Simulation summary

N3≡Ga• dangling bond near the SiO$_{2}$/Al$_{0.25}$Ga$_{0.75}$N polar-face interfaces, 0.6 Å into the Al0.25Ga0.75N from interface 1, the metal face, (0001), of Al0.25Ga0.75N against SiO2, total charge 0, reaction: among the atoms of Ga• + HF, a step that breaks O-H and forms O-H
functional: r²SCAN+rVV10
remark: one path at one site in one model; the reactants have a lower arrangement; not checked against measurements
IS energy referenced to the separated reactants, neutral dangling bond and gas-phase HF: -1.17 eV